4H-SiC, Zn substitutional on Si, 4H polytype, charge +1, spin 3/2, on the hexagonal site of Si, about C3v symmetry, nucleus: C with 4 Si at 1.88 to 1.89 Å, 2.95 Å from the atom with the most spin, mean of 3 alike / r2SCAN on HSE06 geometries (remark: in a test radical the isotropic part was over 25% off the all-electron value) / ¹³C isotropic hyperfine parameter a$_{iso}$ 3.85 MHz / axial component b of the carbon-13 hyperfine tensor (A∥ = a + 2b) 1.72 MHz